Formula; Symmetry; System; Method; Remark; Result
TaSn₂TiS₈; P2/m, monoclinic; nanosheet, 1 monolayer; r2SCAN+D3(BJ); doubtful; density of electronic states g(E) within roughly 0.2 eV on either side of the Fermi level 0.169 states/eV per atom
ScGe; Pnma, orthorhombic; -; HSE; -; density of electronic states g(E) within roughly 0.2 eV on either side of the Fermi level 0.343 states/eV per atom
W₂Ti; I4/mmm, tetragonal; (001) surface plane, 9.5-Å-thick slab; WC; -; density of electronic states g(E) within roughly 0.2 eV on either side of the Fermi level 1.622 states/eV per atom
LaPd2Ga; P63/mmc; (10-10) surface, 11.4 Å film; r2SCAN+SOC; -; density of electronic states g(E) within roughly 0.2 eV on either side of the Fermi level 0.550 states/eV per atom
Nb₂Ta; I4/mmm, tetragonal; (001) surface plane, 19.7-Å-thick slab; HISS+SOC; -; density of electronic states g(E) within roughly 0.2 eV on either side of the Fermi level 0.929 states/eV per atom
RuNb₄; C2/m, monoclinic; (110) surface plane, 12.7-Å-thick slab; HSE; -; density of electronic states g(E) within roughly 0.2 eV on either side of the Fermi level 0.755 states/eV per atom
InSe; -; film, in (001) orientation,, ~9 Å thick, outermost In replaced by Ga; rMS-RPBEl; -; density of electronic states g(E) within roughly 0.2 eV on either side of the Fermi level 0.388 states/eV per atom
AlCuAg; I4mm, tetragonal; -; LDA; -; "density of electronic states g(E) within roughly 0.2 eV on either side of the Fermi level 0.231 states/eV per atom; avg. Fermi velocity vF 10.83 10⁵ m/s"
WSeTe; C2/m, monoclinic; nanosheet, 2-layer-thick film; r2SCAN+D3(BJ); -; density of electronic states g(E) within roughly 0.2 eV on either side of the Fermi level 0.236 states/eV per atom
Cr₅V₄; I4/mmm, tetragonal; (110) surface plane, 6.1-Å-thick slab; GGA-PBEsol; -; density of electronic states g(E) within roughly 0.2 eV on either side of the Fermi level 1.263 states/eV per atom
Au3Cu2In; Cmmm; (010) surface, 19.4 Å film; r²SCAN; -; density of electronic states g(E) within roughly 0.2 eV on either side of the Fermi level 0.298 states/eV per atom
Al₂Zn₃Cu₄; P3̄m1, trigonal; (101̄0) surface plane, 3.6-Å-thick slab; r²SCAN; -; density of electronic states g(E) within roughly 0.2 eV on either side of the Fermi level 0.423 states/eV per atom
Cu₆Ag; R3̄, rhombohedral; -; r²SCAN; -; density of electronic states g(E) within roughly 0.2 eV on either side of the Fermi level 0.296 states/eV per atom
Cr₂W; P6₃/mmc, hexagonal; (101̄0) surface plane, 12.4-Å-thick slab; r2SCAN+rVV10; -; density of electronic states g(E) within roughly 0.2 eV on either side of the Fermi level 1.103 states/eV per atom
Ga₄V₂Sc; I4/mmm, tetragonal; -; LDA; -; density of electronic states g(E) within roughly 0.2 eV on either side of the Fermi level 0.523 states/eV per atom
Co3CuAl4; P4/mmm; (110) surface, 8.0 Å film; HSE; -; density of electronic states g(E) within roughly 0.2 eV on either side of the Fermi level 0.274 states/eV per atom
TiGe; Cmcm, orthorhombic; (001) surface plane, 5.5-Å-thick slab; HSE; -; density of electronic states g(E) within roughly 0.2 eV on either side of the Fermi level 0.138 states/eV per atom
Pt₂RuSc₃; P4/mmm, tetragonal; (110) surface plane, 9.3-Å-thick slab; r2SCAN+SOC; doubtful; density of electronic states g(E) within roughly 0.2 eV on either side of the Fermi level 0.478 states/eV per atom
Al₃Zn₂NiY₃; P6̄2m, hexagonal; (101̄0) surface plane, 6.0-Å-thick slab; optB86b-vdW; -; density of electronic states g(E) within roughly 0.2 eV on either side of the Fermi level 0.992 states/eV per atom
Fe8Zn; I4/mmm; (100) surface, 8.4 Å film; GGA-PBEsol; -; "density of electronic states g(E) within roughly 0.2 eV on either side of the Fermi level 1.004 states/eV per atom; spin polarization near EF -22.54 %; highest spin moment of any atom 2.882 μB"
RhLaSb₂; P4/nmm, tetragonal; (101) surface plane, 12.0-Å-thick slab; GGA-PBEsol; -; density of electronic states g(E) within roughly 0.2 eV on either side of the Fermi level 0.617 states/eV per atom
NiPdLa₄; P4/mcc, tetragonal; (101) surface plane, 7.1-Å-thick slab; HSE; -; density of electronic states g(E) within roughly 0.2 eV on either side of the Fermi level 0.734 states/eV per atom
CuRuCaSi₂; I4̄m2, tetragonal; (100) surface plane, 11.9-Å-thick slab; HSE; -; density of electronic states g(E) within roughly 0.2 eV on either side of the Fermi level 0.370 states/eV per atom
MgZrPdZn; F-43m; (110) surface, 13.7 Å film; WC; -; density of electronic states g(E) within roughly 0.2 eV on either side of the Fermi level 0.602 states/eV per atom